Computed values

At the DFT-PBEsol level, B2NP (space group P-4m2) (biaxially strained by +1.2% in the (110) plane) shows a softest optical mode frequency at q = 0 (negative if unstable) of 253.2 cm-1, a lattice thermal conductivity (κxx + κyy + κzz)/3 at 300 K of 79.18 W m-1 K-1, a lattice thermal conductivity perpendicular to the c axis at 300 K of 86.40 W m-1 K-1, a c-axis phonon thermal conductivity κph at T = 300 K of 64.73 W m-1 K-1 and an average lattice thermal conductivity of the isotopically pure crystal at 300 K of 83.33 W m-1 K-1.
At the DFT (r2SCAN) level, LiIrS2 (space group P-3m1) shows an enthalpy of formation of -0.91 eV per atom.
At the hybrid DFT (HSE06) level, SrRhSi (space group P4/nmm) (on the lattice of SrCoSi) shows a computed E_gap of 0.00 eV.
At the HISS level, NiCr2SnO6 (space group R3) (remark: doubtful) shows an effective mass of electrons of 1.64 m_0.